Y₂RhPd (P4/mmm, No. 123), neutral Pd vacancy, 32-atom cell, μi = μi(pure element) by DFT (PBEsol) -> formation energy 1.9 eV